First-principles data

PBEsol gives Rh on W's site at the 1/2⟨111⟩ 71° mixed dislocation in wolfram (Im-3m, no. 229) (Burgers vector 1/2⟨111⟩, line along ⟨111⟩, glide plane (110), one defect per 8.2 Å of line) a distance from Rh to its nearest atom (at the core) of 2.48 Å, a Löwdin charge of Rh (at the core) of 0.22 e, a distance of its best site from the core's centre of 1.3 Å and an excess Voronoi volume of its best site in the clean core of -3.1 %.
r²SCAN gives Rh_i in amorphous Ga2O3 (charge 0, mean over cells' lowest sites) (remark: this method missed its lab check; a learned potential made the glass; charge or spin leaves the guest in some cells) a distance from Rh to its nearest atom of 1.96 Å.
RPBE gives Rh on Co's site at the basal ⟨a⟩ edge dislocation in cobalt metal (P63/mmc, no. 194) (Burgers vector 1/3⟨11-20⟩, line along ⟨1-100⟩, glide plane (0001), one defect per 8.7 Å of line) a distance from Rh to its nearest atom (in the bulk) of 2.54 Å, a Löwdin charge of Rh (in the bulk) of -0.15 e and a Hirshfeld moment of Rh (in the bulk) of 0.61 μB.